Computed values

At the DFT-r2SCAN level, an O atom (neighbours Ga at 1.96 Å (which has 4 O), Zn at 2.04 Å (4 O), Zn at 2.05 Å (4 O), In at 2.12 Å (5 O); 2.32 Å from the defect) at an O vacancy (charge +2; the missing O was bonded to 2 In and 1 Zn; nearest metals Zn at 2.0 Å, In at 2.5 Å, In at 2.6 Å, Zn at 2.8 Å and Zn at 3.0 Å) in InGaZnO₄ (amorphous, quench rate = 270 K/ps) (remark: not checked against measurements; a learned potential made the glass; includes a lasting rearrangement of the glass; without the cell's charged background, about 0.2 eV higher per unit of positive charge; with the core hole its sign may differ) shows an initial-state O 1s core-level binding energy shift relative to the O average in the defect-free film of 0.88 eV and an O 1s binding energy shift in the initial-state approximation, relative to the same atom without the defect of 0.73 eV.

According to DFT-r2SCAN, an O atom (bonded to 3 Ga; 2.74 Å from the defect) at an O vacancy holding one H (charge -1; as H on metal; the missing O was bonded to 1 In and 2 Ga; nearest metals Ga at 1.9 Å, In at 2.0 Å, Ga at 2.4 Å, Ga at 3.4 Å and Ga at 3.6 Å) in amorphous InGaO_x (In/Ga = 1/5) (remark: not checked against measurements; a learned potential made the glass; metals trap two of the electrons, and in HSE06 such forms are almost never as stable as charge +1; without the cell's charged background, about 0.2 eV higher per unit of positive charge; with the core hole its sign may differ) has an initial-state O 1s core-level binding energy shift relative to the O average in the defect-free film of 0.09 eV and an O 1s binding energy shift in the initial-state approximation, relative to the same atom without the defect of -0.12 eV.

According to DFT-r2SCAN, an O atom (bonded to 1 In, 1 Ga and 1 Zn; to 2 In and 1 Zn without the defect; 2.68 Å from the defect) at interstitial H (charge -1; as H on metal; nearest metals Zn at 1.9 Å, In at 1.9 Å, Ga at 2.6 Å, In at 2.8 Å and Zn at 2.8 Å) in amorphous In-Ga-Zn oxide (In:Ga:Zn = 1:3:2) (remark: not checked against measurements; a learned potential made the glass; usually not the lowest form at this charge; includes a lasting rearrangement of the glass; without the cell's charged background, about 0.2 eV higher per unit of positive charge; with the core hole its sign may differ) has an initial-state O 1s core-level binding energy shift relative to the O average in the defect-free film of -0.44 eV and an O 1s binding energy shift in the initial-state approximation, relative to the same atom without the defect of 0.21 eV.

At the DFT-r2SCAN level, an O atom (bonded to 2 In and 1 Ga; 3.16 Å from the defect) at an O vacancy (charge +2; the missing O was bonded to 1 In and 2 Ga; nearest metals In at 1.9 Å, Ga at 2.0 Å, Ga at 2.1 Å, In at 3.3 Å and In at 3.4 Å) in amorphous In-Ga oxide (In:Ga = 1:2) (remark: not checked against measurements; a learned potential made the glass; includes a lasting rearrangement of the glass; without the cell's charged background, about 0.2 eV higher per unit of positive charge; with the core hole its sign may differ) shows an initial-state O 1s core-level binding energy shift relative to the O average in the defect-free film of -0.12 eV and an O 1s binding energy shift in the initial-state approximation, relative to the same atom without the defect of 0.25 eV.

According to DFT-r2SCAN, an O atom (neighbours In at 2.05 Å (which has 5 O), In at 2.09 Å (5 O), In at 2.18 Å (6 O); 2.54 Å from the defect) at an O vacancy (charge 0; the missing O was bonded to 4 In; nearest metals In at 1.9 Å, In at 2.1 Å, In at 2.2 Å, In at 2.4 Å and Zn at 3.5 Å) in amorphous InZnO_x (In/Zn = 1/1) (remark: not checked against measurements; a learned potential made the glass; it may ionize in a larger cell; with the core hole its sign may differ) has an initial-state O 1s core-level binding energy shift relative to the O average in the defect-free film of -0.04 eV and an O 1s binding energy shift in the initial-state approximation, relative to the same atom without the defect of 0.40 eV.

At the DFT-r2SCAN level, an O atom (bonded to 3 Ga; 3.84 Å from the defect) at an O vacancy (charge 0; the missing O was bonded to 3 Ga; nearest metals Ga at 1.5 Å, Ga at 1.7 Å, Ga at 2.2 Å, Ga at 3.3 Å and Ga at 3.5 Å) in amorphous Ga₂O₃ (a-Ga₂O₃) (remark: not checked against measurements; a learned potential made the glass; with the core hole its sign may differ) shows an initial-state O 1s core-level binding energy shift relative to the O average in the defect-free film of -0.23 eV and an O 1s binding energy shift in the initial-state approximation, relative to the same atom without the defect of 0.04 eV.

According to DFT-r2SCAN, an O atom (neighbours Ga at 1.84 Å (which has 4 O), Ga at 1.90 Å (4 O), Zn at 2.12 Å (4 O)) in amorphous In-Ga-Zn oxide (In:Ga:Zn = 1:3:6) (defect-free, quenched sample 2) (remark: not checked against measurements; a learned potential made the glass) has an initial-state O 1s core-level binding energy shift relative to the O average in the defect-free film of 0.41 eV.

At the DFT-r2SCAN level, an O atom (bonded to 3 In and 1 Zn; 2.73 Å from the defect) at an O vacancy holding one H (charge -1; as H on metal; the missing O was bonded to 2 In and 1 Ga; nearest metals In at 1.9 Å, In at 2.1 Å, Ga at 2.9 Å, In at 3.1 Å and Ga at 3.2 Å) in non-crystalline In–Ga–Zn oxide with [In]:[Ga]:[Zn] = 4:2:3 (remark: not checked against measurements; a learned potential made the glass; it may ionize in a larger cell; metals trap two of the electrons, and in HSE06 such forms are almost never as stable as charge +1; includes a lasting rearrangement of the glass; without the cell's charged background, about 0.2 eV higher per unit of positive charge; with the core hole its sign may differ) shows an initial-state O 1s core-level binding energy shift relative to the O average in the defect-free film of 0.20 eV and an O 1s binding energy shift in the initial-state approximation, relative to the same atom without the defect of -0.04 eV.

At the DFT-r2SCAN level, an O atom (bonded to 1 In, 1 Ga and 2 Zn; 3.54 Å from the defect) at an O vacancy holding one H (charge -1; as H on metal; the missing O was bonded to 2 In and 2 Zn; nearest metals Zn at 1.9 Å, In at 2.1 Å, In at 2.1 Å, Zn at 2.5 Å and In at 3.2 Å) in amorphous In-Ga-Zn oxide (In:Ga:Zn = 5:1:6) (remark: not checked against measurements; a learned potential made the glass; it may ionize in a larger cell; metals trap two of the electrons, and in HSE06 such forms are almost never as stable as charge +1; without the cell's charged background, about 0.2 eV higher per unit of positive charge; with the core hole its sign may differ) shows an initial-state O 1s core-level binding energy shift relative to the O average in the defect-free film of 0.13 eV and an O 1s binding energy shift in the initial-state approximation, relative to the same atom without the defect of -0.01 eV.

At the DFT-r2SCAN level, an O atom (neighbours In at 2.05 Å (which has 5 O), In at 2.17 Å (5 O), In at 2.18 Å (6 O), In at 2.26 Å (6 O); 3.9 Å from the defect) at interstitial H (charge -1; as H on metal; nearest metals In at 1.8 Å, In at 1.9 Å, Ga at 3.1 Å, Ga at 3.3 Å and In at 3.3 Å) in amorphous In-Ga-Zn oxide (In:Ga:Zn = 10:1:1) (remark: not checked against measurements; a learned potential made the glass; usually not the lowest form at this charge; includes a lasting rearrangement of the glass; without the cell's charged background, about 0.2 eV higher per unit of positive charge; with the core hole its sign may differ) shows an initial-state O 1s core-level binding energy shift relative to the O average in the defect-free film of 0.20 eV and an O 1s binding energy shift in the initial-state approximation, relative to the same atom without the defect of -0.49 eV.

According to DFT-r2SCAN, an O atom (bonded to 4 In; 2.78 Å from the defect) at an O vacancy holding one H (charge +1; as H on metal; the missing O was bonded to 3 In; nearest metals In at 1.9 Å, In at 2.0 Å, In at 2.9 Å, In at 3.6 Å and In at 3.7 Å) in amorphous In₂O₃ (a-In₂O₃) (remark: not checked against measurements; a learned potential made the glass; without the cell's charged background, about 0.2 eV higher per unit of positive charge; with the core hole its sign may differ) has an initial-state O 1s core-level binding energy shift relative to the O average in the defect-free film of 0.13 eV and an O 1s binding energy shift in the initial-state approximation, relative to the same atom without the defect of 0.06 eV.

According to DFT-r2SCAN, an O atom (bonded to 1 In, 1 Ga and 1 Zn; 3.72 Å from the defect) at an O vacancy (charge +2; the missing O was bonded to 1 In and 2 Ga; nearest metals In at 1.8 Å, Ga at 1.9 Å, Ga at 2.2 Å, Ga at 3.5 Å and Zn at 3.7 Å) in non-crystalline In–Ga–Zn oxide with [In]:[Ga]:[Zn] = 1:2:1 (remark: not checked against measurements; a learned potential made the glass; includes a lasting rearrangement of the glass; without the cell's charged background, about 0.2 eV higher per unit of positive charge; with the core hole its sign may differ) has an initial-state O 1s core-level binding energy shift relative to the O average in the defect-free film of 0.04 eV and an O 1s binding energy shift in the initial-state approximation, relative to the same atom without the defect of 0.11 eV.

At the DFT-r2SCAN level, an O atom (bonded to 4 In; 3.51 Å from the defect) at an O vacancy (charge +2; the missing O was bonded to 3 In; nearest metals In at 2.2 Å, In at 2.3 Å, In at 2.3 Å, In at 3.6 Å and In at 3.6 Å) in amorphous InGaO_x (In/Ga = 3/1) (remark: not checked against measurements; a learned potential made the glass; without the cell's charged background, about 0.2 eV higher per unit of positive charge; with the core hole its sign may differ) shows an initial-state O 1s core-level binding energy shift relative to the O average in the defect-free film of 0.18 eV and an O 1s binding energy shift in the initial-state approximation, relative to the same atom without the defect of 0.03 eV.

According to DFT-r2SCAN, an O atom (of a hydroxyl; neighbours Zn at 1.96 Å (which has 4 O), In at 2.22 Å (6 O); H at 0.968 Å; 0.97 Å from the defect) at interstitial H (charge -1; as a hydroxyl; nearest metals Zn at 2.4 Å, Ga at 2.9 Å, In at 2.9 Å, In at 2.9 Å and In at 3.0 Å) in non-crystalline In–Ga–Zn oxide with [In]:[Ga]:[Zn] = 2:1:1 (remark: not checked against measurements; a learned potential made the glass; it may ionize in a larger cell; metals trap two of the electrons, and in HSE06 such forms are almost never as stable as charge +1; without the cell's charged background, about 0.2 eV higher per unit of positive charge; with the core hole its sign may differ) has an initial-state O 1s core-level binding energy shift relative to the O average in the defect-free film of -0.38 eV and an O 1s binding energy shift in the initial-state approximation, relative to the same atom without the defect of -0.07 eV.

At the DFT-r2SCAN level, an O atom (neighbours Zn at 1.83 Å (which has 3 O), Ga at 1.93 Å (5 O), In at 2.07 Å (5 O); 2.55 Å from the defect) at interstitial H (charge -1; as H on metal; nearest metals Zn at 1.7 Å, Ga at 1.8 Å, In at 2.6 Å, Ga at 3.2 Å and Zn at 3.2 Å) in non-crystalline In–Ga–Zn oxide with [In]:[Ga]:[Zn] = 3:1:2 (remark: not checked against measurements; a learned potential made the glass; usually not the lowest form at this charge; without the cell's charged background, about 0.2 eV higher per unit of positive charge; with the core hole its sign may differ) shows an initial-state O 1s core-level binding energy shift relative to the O average in the defect-free film of -0.73 eV and an O 1s binding energy shift in the initial-state approximation, relative to the same atom without the defect of -0.57 eV.

According to DFT-r2SCAN, an O atom (bonded to 3 In; 2.56 Å from the defect) at interstitial H (charge -1; as a hydroxyl; nearest metals In at 2.4 Å, In at 2.5 Å, In at 2.8 Å, In at 2.9 Å and In at 2.9 Å) in non-crystalline In–Ga–Zn oxide with [In]:[Ga]:[Zn] = 4:1:1 (remark: not checked against measurements; a learned potential made the glass; it may ionize in a larger cell; metals trap two of the electrons, and in HSE06 such forms are almost never as stable as charge +1; includes a lasting rearrangement of the glass; without the cell's charged background, about 0.2 eV higher per unit of positive charge; with the core hole its sign may differ) has an initial-state O 1s core-level binding energy shift relative to the O average in the defect-free film of 0.02 eV and an O 1s binding energy shift in the initial-state approximation, relative to the same atom without the defect of -0.04 eV.

At the DFT-r2SCAN level, an O atom (bonded to 1 Ga and 2 Zn; to 1 In, 1 Ga and 1 Zn without the defect; 3.02 Å from the defect) at interstitial H (charge -1; as a hydroxyl; nearest metals Zn at 2.4 Å, Ga at 2.5 Å, In at 2.7 Å, In at 2.7 Å and In at 2.7 Å) in non-crystalline In–Ga–Zn oxide with [In]:[Ga]:[Zn] = 2:1:3 (remark: not checked against measurements; a learned potential made the glass; metals trap two of the electrons, and in HSE06 such forms are almost never as stable as charge +1; includes a lasting rearrangement of the glass; without the cell's charged background, about 0.2 eV higher per unit of positive charge; with the core hole its sign may differ) shows an initial-state O 1s core-level binding energy shift relative to the O average in the defect-free film of 0.20 eV and an O 1s binding energy shift in the initial-state approximation, relative to the same atom without the defect of 0.47 eV.

At the DFT-r2SCAN level, an O atom (bonded to 1 Ga and 2 Zn; 2.93 Å from the defect) at an O vacancy holding one H (charge -1; as H on metal; the missing O was bonded to 2 Ga and 1 Zn; nearest metals In at 1.8 Å, Zn at 2.1 Å, Ga at 2.7 Å, In at 3.0 Å and Ga at 3.1 Å) in non-crystalline In–Ga–Zn oxide with [In]:[Ga]:[Zn] = 1:1:2 (remark: not checked against measurements; a learned potential made the glass; it may ionize in a larger cell; metals trap two of the electrons, and in HSE06 such forms are almost never as stable as charge +1; without the cell's charged background, about 0.2 eV higher per unit of positive charge; with the core hole its sign may differ) shows an initial-state O 1s core-level binding energy shift relative to the O average in the defect-free film of -0.34 eV and an O 1s binding energy shift in the initial-state approximation, relative to the same atom without the defect of 0.17 eV.

At the DFT-r2SCAN level, an O atom (bonded to 1 In, 1 Ga and 1 Zn; 2.38 Å from the defect) at an O vacancy holding two H (charge 0; as two H on metals; the missing O was bonded to 1 In and 3 Zn; nearest metals Zn at 1.9 Å, Zn at 2.1 Å, In at 2.1 Å, Zn at 2.8 Å and Zn at 3.3 Å) in non-crystalline In–Ga–Zn oxide with [In]:[Ga]:[Zn] = 3:1:1 (remark: not checked against measurements; a learned potential made the glass; with the core hole its sign may differ) shows an initial-state O 1s core-level binding energy shift relative to the O average in the defect-free film of 0.07 eV and an O 1s binding energy shift in the initial-state approximation, relative to the same atom without the defect of -0.15 eV.

According to DFT-r2SCAN, an O atom (bonded to 2 Ga and 1 Zn; 3.96 Å from the defect) at interstitial H (charge -1; as a hydroxyl; nearest metals Zn at 2.4 Å, Ga at 2.4 Å, Ga at 2.9 Å, Ga at 3.1 Å and Ga at 3.6 Å) in amorphous GaZnO_x (Ga/Zn = 5/1) (remark: not checked against measurements; a learned potential made the glass; metals trap two of the electrons, and in HSE06 such forms are almost never as stable as charge +1; includes a lasting rearrangement of the glass; without the cell's charged background, about 0.2 eV higher per unit of positive charge; with the core hole its sign may differ) has an initial-state O 1s core-level binding energy shift relative to the O average in the defect-free film of -0.07 eV and an O 1s binding energy shift in the initial-state approximation, relative to the same atom without the defect of 0.12 eV.

At the DFT-r2SCAN level, an O atom (neighbours Ga at 1.95 Å (which has 4 O), Ga at 1.95 Å (4 O), Ga at 1.97 Å (3 O), Zn at 2.20 Å (4 O); 2.59 Å from the defect) at an O vacancy (charge 0; the missing O was bonded to 2 Ga and 2 Zn; nearest metals Ga at 1.6 Å, Ga at 1.7 Å, Zn at 2.6 Å, Zn at 2.8 Å and Zn at 3.3 Å) in amorphous GaZnO_x (Ga/Zn = 1/2) (remark: not checked against measurements; a learned potential made the glass; includes a lasting rearrangement of the glass; with the core hole its sign may differ) shows an initial-state O 1s core-level binding energy shift relative to the O average in the defect-free film of 1.15 eV and an O 1s binding energy shift in the initial-state approximation, relative to the same atom without the defect of 0.76 eV.

At the DFT-r2SCAN level, an O atom (bonded to 1 In and 3 Zn; 3.09 Å from the defect) at an O vacancy holding one H (charge -1; as H on metal; the missing O was bonded to 2 In and 2 Zn; nearest metals Zn at 1.9 Å, Zn at 2.0 Å, In at 2.2 Å, In at 2.4 Å and Zn at 3.3 Å) in amorphous In-Zn oxide (In:Zn = 1:2) (remark: not checked against measurements; a learned potential made the glass; it may ionize in a larger cell; metals trap two of the electrons, and in HSE06 such forms are almost never as stable as charge +1; without the cell's charged background, about 0.2 eV higher per unit of positive charge; with the core hole its sign may differ) shows an initial-state O 1s core-level binding energy shift relative to the O average in the defect-free film of 0.61 eV and an O 1s binding energy shift in the initial-state approximation, relative to the same atom without the defect of 0.07 eV.

At the DFT-r2SCAN level, an O atom (bonded to 3 In and 1 Zn; to 2 In and 1 Zn without the defect; 3.89 Å from the defect) at an O vacancy holding one H (charge +1; as H on metal; the missing O was bonded to 1 In and 2 Ga; nearest metals Ga at 2.1 Å, Ga at 2.4 Å, In at 2.7 Å, Zn at 3.2 Å and Zn at 3.2 Å) in non-crystalline In–Ga–Zn oxide with [In]:[Ga]:[Zn] = 2:1:2 (remark: not checked against measurements; a learned potential made the glass; without the cell's charged background, about 0.2 eV higher per unit of positive charge; with the core hole its sign may differ) shows an initial-state O 1s core-level binding energy shift relative to the O average in the defect-free film of -0.14 eV and an O 1s binding energy shift in the initial-state approximation, relative to the same atom without the defect of 0.46 eV.

According to DFT-r2SCAN, an O atom (neighbours Ga at 1.81 Å (which has 4 O), Ga at 1.84 Å (4 O), In at 2.20 Å (6 O); 2.38 Å from the defect) at interstitial H (charge -1; as H on metal; nearest metals In at 1.7 Å, Ga at 2.5 Å, Ga at 2.6 Å, Ga at 3.3 Å and Ga at 3.3 Å) in non-crystalline In–Ga–Zn oxide with [In]:[Ga]:[Zn] = 2:2:1 (remark: not checked against measurements; a learned potential made the glass; the structure isn't a minimum in HSE06; usually not the lowest form at this charge; without the cell's charged background, about 0.2 eV higher per unit of positive charge; with the core hole its sign may differ) has an initial-state O 1s core-level binding energy shift relative to the O average in the defect-free film of -0.23 eV and an O 1s binding energy shift in the initial-state approximation, relative to the same atom without the defect of -0.91 eV.